Simulation summary

Task: estimate the RPBE result for a single Sb adatom at a B step (with a triangular microfacet) of Ir(111) (remark: the same calculation in r2SCAN+rVV10 missed its lab check on barriers).
Answer: activation energy for adatom hopping on the upper terrace 0.300 eV, hopping activation energy along the base of the step 0.586 eV, E$_{a}$ for step descent by hopping (initial state at the upper step edge) 0.564 eV and Ehrlich–Schwoebel barrier for hopping (step-descent saddle energy minus terrace saddle energy) 0.072 eV

Task: estimate the r2SCAN+rVV10 result for a single Ru adatom at a B step (with a triangular microfacet) of Hf(0001) (remark: this method missed its lab check on barriers; the adatom is metastable, as it's lower once it enters or rearranges the surface; the slab's magnetism may be an artefact).
Answer: activation energy for adatom hopping on the upper terrace 0.193 eV, hopping activation energy along the base of the step 0.152 eV and Schwoebel barrier for exchange at the step edge (descent saddle less terrace saddle) -0.092 eV

Task: estimate the DFT-PBEsol result for an isolated Al adatom at an Ti-alloyed A-type step edge on Al(111) (Ti in alternate edge sites) (remark: the same calculation in r2SCAN+rVV10 missed its lab check on barriers; probably depends on the cell's size; the added element's arrangement is assumed).
Answer: activation energy for adatom hopping on the upper terrace 0.284 eV, E$_{a}$ for step descent by hopping (initial state at the upper step edge) 0.507 eV, step-edge exchange barrier for downward transport, referenced to the adatom at the upper edge 0.102 eV and Schwoebel barrier for exchange at the step edge (descent saddle less terrace saddle) -0.231 eV

Task: estimate the DFT-PBEsol result for a single Sn adatom at a close-packed step of Pt(100) (remark: the same calculation in r2SCAN+rVV10 missed its lab check on barriers).
Answer: activation energy for adatom hopping on the upper terrace 0.837 eV, hopping activation energy along the base of the step 0.482 eV, E$_{a}$ for step descent by hopping (initial state at the upper step edge) 0.976 eV, Ehrlich–Schwoebel barrier for hopping (step-descent saddle energy minus terrace saddle energy) 0.241 eV, step-edge exchange barrier for downward transport, referenced to the adatom at the upper edge 1.100 eV and Schwoebel barrier for exchange at the step edge (descent saddle less terrace saddle) 0.365 eV

Q: What does RPBE give for the isolated Ni adatom on Os(0001) at an A step (square microfacet) (remark: the same calculation in r2SCAN+rVV10 missed its lab check on barriers)?
A: The activation energy for adatom hopping on the upper terrace is 0.347 eV, the hopping activation energy along the base of the step is 0.851 eV, the E$_{a}$ for step descent by hopping (initial state at the upper step edge) is 0.452 eV and the Ehrlich–Schwoebel barrier for hopping (step-descent saddle energy minus terrace saddle energy) is 0.001 eV.

Task: estimate the r2SCAN+rVV10 result for a single zirconium adatom at the B-type step edge, with its triangular microfacet, on ruthenium (0001) (remark: this method missed its lab check on barriers; the slab's magnetism may be an artefact).
Answer: activation energy for adatom hopping on the upper terrace 0.387 eV and hopping activation energy along the base of the step 0.266 eV